Calculations on the reaction N-H* + Mo(NMe2)4 → N-Mo(NMe2)3* + HNMe2 (Mo(NMe2)4 = tetrakis(dimethylamido)molybdenum) at a full inhibitor layer of acetic acid (bound by AcOH + NH2* → C2H3O2* + NH3; 4.3 per nm²), less one molecule per cell, on amorphous Si3N4 with 4.3 NH2 and 4.3 NH per nm² (1.16 nm² cell, gas at 10 Pa) with transition-state theory on rev-vdW-DF2//r²SCAN+rVV10 (remark: not checked against measurements; its edge-sharing tetrahedra may be unusually reactive; its electronic state is in doubt; one patch of a glass that a learned potential made; the slab has a lower form; with estimated vibrations) yield a log10 of the reverse rate constant in s⁻¹ at 250 °C of 2.7. With LAK on r²SCAN geometries, we obtain for a Zn atom (bonded to 5 O; 2.75 Å from the defect) at interstitial H (charge +1; as a hydroxyl; nearest metals In at 2.5 Å, In at 2.7 Å, In at 2.7 Å, In at 2.7 Å and Zn at 2.7 Å) in a-InGaZnO (In:Ga:Zn = 2:2:1) (remark: such values missed their lab check; a learned potential made the glass; includes a lasting rearrangement of the glass) a ⁶⁷Zn NMR quadrupolar coupling parameter C_Q of -14.3 MHz. With PBEsol ΔSCF on r²SCAN+rVV10 geometries, we obtain for a surface Hf atom (bonded to 6 O, and to O of the adsorbate; 1.3 Å below the adsorbate-free surface's top heavy atom) beside intact adsorbed EtOH on pristine (-111) facet of m-HfO2 (θ = 0.76 nm⁻²) (remark: its lab check passed, but had no case like this; its calibration, in a metal, may not carry over; less sure for a transition metal in a compound) a Hf 4f7/2 core ionization energy (relative to the vacuum level of the surface with no adsorbate, calibrated using one experimental peak) of 21.30 eV. Calculations on amorphous indium zinc oxide (2:1 In:Zn) with one O replaced by N (O site with d(O–Zn) = 2.09 Å and d(O–In) = 2.15, 2.17, 2.21 Å in the defect-free cell, εF at CBM, μ = ½E(N2) and ½E(O2)) with r2SCAN (remark: a learned potential made the glass; not checked against measurements, and a related check on crystals missed; one site in one model; in a larger cell the conduction band may take its electrons) yield a formation energy of the defect in the -1 charge state of 4.57 eV. Calculations on O migration (inward) at C54 TiSi2(111) (Si termination) (axes a < b < c, the most weakly bound atom of an adsorbed layer of 10.3 O atoms/nm² (7 per cell), with the others left on the surface, from its most stable site on the surface to that up to 2.15 Å deep) with rev-vdW-DF2 (remark: not checked against measurements; the clean surface is partly reconstructed; metastable, as a structure with one of the layer's atoms under the surface lies lower) yield an overall activation energy (no ZPE) of 2.72 eV, a ΔE_ZPE (transition state minus initial state) of -0.01 eV and a rate prefactor ν at 300 °C of 4.5e+12 s⁻¹. With RPBE//rev-vdW-DF2, we obtain for the dissociation of adsorbed CH2CHCHCH into adsorbed CHCHCHCH and H on Ru(0001) (remark: not checked against measurements) a ΔE of reaction with adsorbates at infinite separation of -0.29 eV. Calculations on Ag on Ga's site in InGaZnO4 [P2/m] (with its cations ordered, net spin 1 μB at charge -1 and 0 μB at charge -2) with DD-r²SCAN (remark: such values missed their lab check) yield a vertical photoionization energy for electron emission from charge state -2 of 2.14 eV and a vertical PL energy, valence band hole captured by the defect at q = -2 of 1.95 eV. Calculations on MnP-type WP [Pnma] (at the r2SCAN equilibrium geometry, lattice constants ordered b < a < c) with r²SCAN+SOC + Boltzmann transport with a constant mean free path (remark: not checked against measurements) yield a Δρ⊥/ρ0 (orbital, averaged over three axes, Bλ = 100 T·nm) of 0.95 %, a Δρ⊥/ρ0 (orbital, averaged over three axes, Bλ = 1000 T·nm) of 29 %, an orbital contribution to the longitudinal magnetoresistance at Bλ = 100 T nm, averaged over x, y and z of 0.46 % and an orbital contribution to the longitudinal magnetoresistance at Bλ = 1000 T nm, averaged over x, y and z of 10 %. Calculations on an Al atom (bonded to 4 O at 1.85 to 1.92 Å; 2.0 Å from the defect's centre; 4.6 Å into the amorphous Al2O3 from the interface) at an O vacancy (charge 0; 4.5 Å into the amorphous Al2O3 from the interface) in a stack of Al2O3-covered, cation-terminated In0.5Ga0.5As(001) with HSE06 ΔSCF (remark: atoms' shifts narrowly missed their lab check; one small model of the interface; the alloy is an ordered stand-in; the frozen core made Al's shifts 12% off in test molecules) yield a change in the same atom's Al 2p binding energy on introducing the defect of -0.50 eV. Calculations on the gas-phase reaction InMe2(NEtMe) → InMe(NEtMe) + Me with r²SCAN-D4//PBE0-D3(BJ) (remark: not checked against measurements) yield a bond dissociation energy at 298 K (as an enthalpy) of 236.6 kJ/mol. With HSE06 on r²SCAN+rVV10 geometries, we obtain for antipolar orthorhombic (Pbca) Hf0.5Zr0.5O2 with Nb on 12.5% of the cation sites and compensating vacancies on 3.12% of the cation sites (stress-free, one quasi-random Zr14Hf13Nb4O64 cell) (remark: not checked against measurements) a HOMO offset relative to the polar orthorhombic Pca2_1 phase, with levels aligned at the anions of 0.01 eV and a conduction band minimum relative to that of the polar Pca21 phase (aligned at the anions) of -0.05 eV. Calculations on CH2NCH on Al-terminated θ-CuAl2(001) with optB88-vdW//rev-vdW-DF2 (remark: the same calculation in rev-vdW-DF2 missed its lab check) yield an energy of formation from CH4(g), NH3(g) and H2(g) of 1.91 eV.